First-principles data

| Compound | Space group | System | Functional | Remark | Enthalpy of formation [eV per atom] | experiment |
|---|---|---|---|---|---|---|
| ScRh6C2S2 | Pm | - | DFT (PBEsol) | - | -0.2 | - |
| NiPbS2 | P-3m1 | - | LAK | doubtful: it includes the strain energy of another functional's geometry | -0.3 | - |
| NaLiTa2O6 | Cmmm | - | r2SCAN meta-GGA | - | -2.9 | - |
| TaS2 | Pnnm | - | revPBE | - | -0.9 | TaS2 (hexagonal): formation enthalpy -354 kJ/mol (298 K) |
| TaNbP2 | Imm2 | - | WC | - | -1.1 | - |
| RhCo4 | R-3m | - | DFT (PBEsol) | - | 0.1 | - |
| silver gallium telluride | R3m | - | PET-MAD-S 1.6 (machine-learned potential) | doubtful: it includes the strain energy of another functional's geometry | 0.0 | AgGaTe2 (I-42d): formation enthalpy -140.2 kJ/mol |
| AgNbN2 | R-3m | - | PET-OMat-S (machine-learned potential) | - | -0.2 | - |
| CdZnV2S7 | C2 | - | DFT (PBEsol) | - | -0.5 | - |
| Ni5CuSn6 | P-3m1 | - | DFT (PBEsol) | - | -0.3 | - |
| Al4AsSb3 | P-43m | - | DFT (PBEsol) | - | -0.2 | - |
| mercuric chloride | - | sheet | DFT (PBEsol) | doubtful | -0.6 | - |
| ordered PtPdGe0.5Si0.5 | Pmmm | - | SevenNet-l3i5 (machine-learned potential) | - | -0.6 | - |
| MgSnS2 | P4mm | - | rev-vdW-DF2 | - | -0.8 | - |
| Al2B2SbP3 | Fmm2 | - | r2SCAN meta-GGA | doubtful: it includes the strain energy of another functional's geometry | -0.1 | - |
| ordered Co2Ge0.5Sn0.5 | P-6m2 | - | DFT (PBE) | doubtful: it includes the strain energy of another functional's geometry | 0.1 | - |
| TaPbSe2S2 | - | sheet | PET-OMat-S (machine-learned potential) | - | -0.6 | - |
| Al5PAs4 | Cm | - | DFT (PBEsol) | - | -0.5 | - |
| Ti2NbN2 | R3m | - | DFT-LDA | doubtful: it includes the strain energy of another functional's geometry | -1.7 | - |
| 3C-barium ruthenate | - | - | DFT (PBE) | - | -1.7 | - |
| Lu3GaO6 | R3 | - | MACE-MPA-0+D3(BJ) (machine-learned potential) | - | -3.4 | - |
| Rb2ReF6 | P-3m1 | - | vdW-DF-C09 | doubtful: it includes the strain energy of another functional's geometry | -2.7 | - |
| ScCo6Sn4Ge2 | P6/mmm | - | DFT (PBE) | - | -0.2 | - |
| Li2Ni2B2O7 | P-31c | - | PBE+U | - | -1.9 | - |